First-principles data

| compound | symmetry | case | functional | remark | calculated E_gap [eV] |
|---|---|---|---|---|---|
| Ti3S4SeTe | P3m1 | under 8 GPa | GFN1-xTB (tight binding) | - | 0.0 |
| Zn4SSe2Te | Pmm2 | - | HSE06 | - | 1.7 |
| Mg4S2I3Br | Cm | cell parameters taken from Mg4Se2I3Br | r2SCAN+D3(BJ)-ATM | - | 3.2 |
| Hf4S5Te3 | P3m1 | - | rev-vdW-DF2 | - | 0.0 |
| NiAgSn6 | R-3 | - | MVS | - | 0.0 |
| Al3Tl4AgBa2 | P-4m2 | - | BEEF-vdW | - | 0.0 |
| LaSeO | Cmce | - | evGW0@PBEsol | - | 1.7 |
| V4Nb4Mo | I4/mmm | - | MS-B86bl | - | 0.0 |
| Tm2O2Se | P-3m1 | - | HSEsol | doubtful | 2.0 |
| Hf3TiS8 | - | sheet, -3% biaxial strain in its plane | HSE06 | - | 1.2 |
| PtNb3S6Se2 | P3m1 | - | HSE06 | - | 0.0 |
| GaTlSSe | P3m1 | uniaxial [1-100] strain of +1.5% | B1WC | doubtful: the step to a band edge, which was taken from another method's bands, may not hold here | 0.8 |
| TiTaPt2AlCu3 | Pmm2 | -1% biaxial strain in the (001) plane | PBEsol | - | 0.0 |
| Ni2AuZn | P4/mmm | at 2.5 GPa | LDA (VWN) | - | 0.0 |
| Ir3CuAl4 | I4/mmm | I4/mmm order with 42% unlike pairs | OFR2 | - | 0.0 |
| RhCoNb6 | P-4m2 | - | PBEsol | - | 0.0 |
| Pb2SnTeO4Br2 | Amm2 | (100) biaxial strain, ε = -2.4% | r2SCANh | - | 2.2 |
| Fe2Li2Sr3O5Se2 | I4/mmm | - | r2SCAN+SOC | - | 0.0 |
| Ge8SiC7 | P3m1 | (0001) biaxial strain, ε = +1.6% | r2SCAN+rVV10 | - | 0.0 |
| iron antimonate | I4_1md | - | PBEsol | - | 0.0 |
| NbWHfC3 | P3m1 | cell parameters taken from TiWNbC3 | mBEEF | - | 0.0 |
| GaSeCl | Pmmn | - | HSE06+D3 | - | 1.3 |
| Sn3Se5Te | Cm | cell parameters taken from Mo3Se5Te | r2SCAN+D3(BJ) | - | 0.0 |
| MoTi2Cd | P4/mmm | - | r2SCAN | - | 0.0 |